Relaxed structures from a DFT study of one impact of a neutral 50 eV Ar atom on a free sheet of graphene; incident along the normal, on a line that passes 0.76 Å from C at the top and 0.86 Å from C at the top

They can include metastable forms, forms that only their symmetry keeps from distorting, and reference structures, such as a clean host or a free molecule. Many lattices were held, and may come from another functional. Learned potentials proposed many of the starting structures, and made any amorphous part.

A slab after an impact (150 C atoms), relaxed in r2SCAN:
150
Lattice="-18.4104 -10.6292 0 0 -21.2585 0 0 0 14" pbc="T T F"
C -18.161 -11.148 5.771
C -18.173 -31.728 6.892
C -17.063 -11.304 7.408
C -18.328 -30.414 7.45
C -15.863 -10.6 7.62
C -17.12 -29.73 7.654
C -1.16 -19.21 7.717
C -17.207 -12.663 7.718
C -15.877 -9.181 7.653
C -2.339 -20.055 7.819
C -0.121 -2.632 7.846
C -17.143 -28.339 7.887
C -18.385 -27.665 7.928
C -3.681 -22.039 7.948
C -2.371 -21.537 7.874
C -3.59 -19.273 7.911
C -1.186 -17.781 7.887
C -15.985 -13.403 7.911
C -14.73 -12.73 7.948
C -14.683 -11.315 7.885
C -14.684 -8.488 7.885
C -0.069 -4.104 7.946
C -1.421 -1.921 7.901
C -14.698 -28.329 8.007
C -15.925 -27.626 8.007
C -18.393 -26.24 8.024
C -6.175 -23.404 8.045
C -6.142 -21.995 8.02
C -4.896 -21.306 7.969
C -4.864 -19.902 7.964
C -6.102 -19.174 8.017
C -6.103 -17.76 8.038
C -3.619 -17.815 7.954
C -4.855 -17.081 8.015
C -2.416 -17.071 7.968
C -17.213 -16.927 8.044
C -2.427 -15.641 8.028
C -17.232 -15.49 7.993
C -1.209 -14.909 8.046
C -15.986 -14.822 8.014
C -13.461 -10.617 8.017
C -13.463 -9.205 8.007
C -0.014 -7.04 8.046
C -1.237 -6.332 8.03
C -3.702 -4.956 8.038
C -1.25 -4.895 7.999
C -2.482 -4.221 8.005
C -4.959 -2.869 8.03
C -2.511 -2.802 7.983
C -3.769 -2.18 7.996
C -13.483 -27.626 8.123
C -15.939 -26.213 8.102
C -17.175 -25.515 8.088
C -17.178 -24.095 8.127
C -7.39 -24.106 8.105
C -18.405 -23.387 8.111
C -8.608 -23.39 8.138
C -18.407 -21.961 8.116
C -8.595 -21.972 8.119
C -7.364 -21.277 8.06
C -17.186 -21.237 8.134
C -7.345 -19.86 8.06
C -17.19 -19.814 8.116
C -15.973 -19.091 8.137
C -8.576 -19.146 8.117
C -15.981 -17.659 8.105
C -8.572 -17.729 8.135
C -14.749 -16.966 8.134
C -7.334 -17.038 8.103
C -7.336 -15.617 8.136
C -4.868 -15.649 8.067
C -14.754 -15.546 8.095
C -13.509 -14.861 8.125
C -6.102 -14.923 8.118
C -3.653 -14.926 8.069
C -3.659 -13.496 8.101
C -1.212 -13.483 8.089
C -13.505 -13.447 8.074
C -12.265 -12.755 8.134
C -4.885 -12.785 8.133
C -2.441 -12.773 8.102
C -4.889 -11.359 8.148
C -12.246 -11.337 8.124
C -2.443 -11.348 8.11
C -3.67 -10.64 8.122
C -1.222 -10.623 8.106
C -3.673 -9.215 8.115
C -1.223 -9.196 8.093
C -12.247 -8.502 8.125
C -4.902 -8.515 8.136
C -2.451 -8.49 8.088
C -0.007 -8.468 8.084
C -4.909 -7.093 8.112
C -2.454 -7.066 8.059
C -6.144 -6.396 8.138
C -3.69 -6.374 8.066
C -6.156 -4.985 8.107
C -7.383 -4.269 8.134
C -4.941 -4.283 8.056
C -13.494 -26.21 8.183
C -11.045 -26.215 8.22
C -14.722 -25.5 8.171
C -12.27 -25.503 8.219
C -9.825 -25.51 8.211
C -14.728 -24.079 8.2
C -12.277 -24.082 8.226
C -9.832 -24.093 8.195
C -15.957 -23.374 8.174
C -13.506 -23.367 8.222
C -11.056 -23.377 8.215
C -11.053 -21.956 8.206
C -15.958 -21.949 8.175
C -13.509 -21.948 8.222
C -9.823 -21.256 8.164
C -14.739 -21.233 8.202
C -12.28 -21.242 8.22
C -14.744 -19.808 8.188
C -12.278 -19.822 8.217
C -9.814 -19.841 8.162
C -13.512 -19.107 8.205
C -11.045 -19.126 8.202
C -13.515 -17.689 8.188
C -11.045 -17.708 8.207
C -12.279 -16.996 8.205
C -9.807 -17.014 8.19
C -12.277 -15.577 8.189
C -9.807 -15.598 8.204
C -11.04 -14.884 8.206
C -8.569 -14.904 8.19
C -11.037 -13.466 8.198
C -8.569 -13.485 8.212
C -6.109 -13.5 8.153
C -9.801 -12.77 8.22
C -7.34 -12.785 8.2
C -9.798 -11.354 8.222
C -7.343 -11.361 8.214
C -8.571 -10.651 8.229
C -6.119 -10.65 8.188
C -11.024 -10.637 8.189
C -11.026 -9.217 8.192
C -8.575 -9.229 8.229
C -6.123 -9.231 8.184
C -9.803 -8.513 8.224
C -7.354 -8.524 8.209
C -12.252 -7.081 8.151
C -9.809 -7.096 8.222
C -7.365 -7.105 8.194
C -11.038 -6.38 8.208
C -8.589 -6.391 8.212
C -8.597 -4.969 8.192
